r2SCAN meta-GGA predicts that MnPd3In2 [Cmmm, orthorhombic] has a magnetic moment of 0.00 μB/atom.